Calculated properties

When ScBrCl2 [#1] is calculated with rVV10, the highest Γ-point phonon frequency of the simulation cell is 329.9 cm-1 and the enthalpy of mixing ΔH_mix from the R-3 end members ScBr3 and ScCl3 is 3.450 meV/atom.
We ran HSE06+D3(BJ) on B1 ZnO and found that its highest Γ-point phonon frequency of the simulation cell is 526.8 cm-1.
We ran DFT-r2SCAN on GdAgO2 [#166] and found that its highest Γ-point phonon frequency of the simulation cell is 599.1 cm-1 and its maximum site-projected spin moment is 6.915 μ_B.
When Ga3BN4 [P-43m] is calculated with DFT-r2SCAN, the highest Γ-point phonon frequency of the simulation cell is 750.2 cm-1 and the enthalpy of mixing ΔH_mix from the F-43m end members GaN and BN is 205.4 meV/atom.
When YBiV2O8 [#119] is calculated with DFT-r2SCAN, the highest Γ-point phonon frequency of the simulation cell is 894.2 cm-1 and the enthalpy of mixing ΔH_mix from the I41/amd end members YVO4 and BiVO4 is 4.875 meV/atom.
When K2Ba2GaBO6 [#8] is calculated with DFT-PBEsol, the highest Γ-point phonon frequency of the simulation cell is 1200 cm-1.
We ran r²SCAN+D3(BJ) on AlGaSe4 [P1] and found that its highest Γ-point phonon frequency of the simulation cell is 435.0 cm-1 and its enthalpy of mixing ΔH_mix from the P-1 end members GaSe2 and AlSe2 is 1.476 meV/atom.
When CaThIBr5 [#1] is calculated with r²SCAN+D3(BJ), the highest Γ-point phonon frequency of the simulation cell is 216.2 cm-1 and the enthalpy of mixing ΔH_mix from the C2/m end members CaThI6 and CaThBr6 is 1.316 meV/atom.
When InAl2Se3 [#12] is calculated with PET-OMat-S+D3(BJ) (machine-learned potential), the highest Γ-point phonon frequency of the simulation cell is 431.7 cm-1.
We ran DFT-r2SCAN on Pb2HgS2Se [#1] and found that its highest Γ-point phonon frequency of the simulation cell is 263.9 cm-1.
We ran DFT-r2SCAN on K2ZnSe2 [#71] and found that its highest Γ-point phonon frequency of the simulation cell is 196.5 cm-1.
We ran DFT-r2SCAN on In2Al4AsP3Sb2 [#5] and found that its highest Γ-point phonon frequency of the simulation cell is 392.6 cm-1 and its enthalpy of mixing ΔH_mix from the Imm2 end members InAl2P2Sb and InAl2As2Sb is 0.436 meV/atom.